V8GaC4 (C2/m, #12)
functional: r²SCAN
bulk resistivity at room temperature: 101.3 μΩ cm

TiMo7 (P4/mmm, #123)
functional: r²SCAN
bulk resistivity at room temperature: 6.6 μΩ cm

vanadium hemicarbide (P-3m1, #164)
functional: r²SCAN
bulk resistivity at room temperature: 24.2 μΩ cm

Ta3SiC (Cmcm, #63)
functional: GGA-PBEsol
bulk resistivity at room temperature: 34.9 μΩ cm

Er2NCl2 (P-3m1, #164)
functional: r²SCAN
bulk resistivity at room temperature: 53.3 μΩ cm

Pd5InTe (P4/mmm, #123)
functional: r²SCAN
bulk resistivity at room temperature: 26.5 μΩ cm

Nb4SiC3 MAX phase
functional: r²SCAN
bulk resistivity at room temperature: 51.0 μΩ cm

Tb3Dy2Te6 (C2/m)
functional: r²SCAN
bulk resistivity at room temperature: 40.9 μΩ cm